Computed values

| compound | space group | system | functional | remark | result | experimental value |
|---|---|---|---|---|---|---|
| ilmenite-type ZnGeO3 | R-3 | Ta substituting for Zn, 12.5% Ta | r2SCAN meta-GGA | - | theoretical widest gap in the density of states around EF 1.766 eV; theoretical energy gap between occupied and unoccupied states 0.000 eV | - |
| Ca2HfN4Ta | P2/m, monoclinic | neutral Ca vacancy (V_Ca) (site 2 of 2), 32-site supercell, all Δμ = 0 relative to the elemental phases | DFT (PBEsol) | - | formation energy E_f 2.7 eV | - |
| Cu2In3Y3(10-10) surface | P-62m, hexagonal | slab thickness = 19.4 Å | r2SCAN meta-GGA | - | work function 3.4 eV | - |
| AlNbO4 (aluminum niobate) | P21212, orthorhombic | (0 1 0) slab, slab thickness = 9.9 Å | HSE06 hybrid DFT | - | E_vac − E_CBM 3.7 eV | - |
| Co3Al4 | R3m | (11-20) surface, 6.8 Å film | r2SCAN meta-GGA | doubtful | work function 4.3 eV | - |
| TiAl3 (titanium trialuminide) | Fmmm, orthorhombic | - | r2SCAN+SOC | - | electronic DOS in a window of about ±0.4 eV centered on the Fermi energy 0.429 states/eV per atom | - |
| SnIn2GeP4 | Fmm2 | neutral P vacancy (site 1 of 2), 32-atom cell, from the pure elements | r2SCAN+D3(BJ)-ATM | doubtful | formation energy E_f 0.4 eV | - |
| TiCo2Al3 | P4/mmm | neutral Ti-on-Co antisite, 24-atom cell | AM05 | - | electronic DOS in a window of about ±0.4 eV centered on the Fermi energy 0.715 states/eV per atom | - |
| Ta4Nb4CN3 | P3m1 | neutral C-on-N antisite (site 3 of 3), 48-atom cell, from the pure elements | HSE06 hybrid DFT | doubtful: it includes the strain energy of another functional's geometry | formation energy E_f 0.3 eV | - |
| SrCoNiP2 | I-4m2 | (100) surface, 7.6 Å film | HSEsol | doubtful | work function 4.0 eV | - |
| Nb8Ni | I4/mmm | - | PET-OMat-S (machine-learned potential) | - | bulk modulus K 179 GPa | - |
| C2GeNb4Sb | P-6m2, hexagonal | - | r2SCAN meta-GGA | - | theoretical VBM–CBM gap 0.0 eV | - |
| RuSn2 | I4/mcm, tetragonal | In at the Sn position (In_Sn), substituted fraction x = 1/16 | HSE06 hybrid DFT | - | electronic DOS in a window of about ±0.4 eV centered on the Fermi energy 0.477 states/eV per atom | - |
| beta-gallium oxide | - | Ni at the Ga position (Ni_Ga) (6-fold site), with 12.5% nickel | HSE06 hybrid DFT | doubtful | theoretical widest gap in the density of states around EF 2.097 eV | undoped Ga2O3 (monoclinic, C2/m): band gap = 4.9 eV |
| AgAlGaLiS4 | I-4, tetragonal | - | PET-OMAD-S+D3(BJ) (machine-learned potential) | - | volume 19 Å3/atom | - |
| InPd3 | Pm-3m, cubic | - | PBEsol+DMFT | - | long-time d-shell moment in the paramagnet (maximum over sites) 0.032 μ_B; largest instantaneous d-shell magnetic moment 0.672 μ_B | - |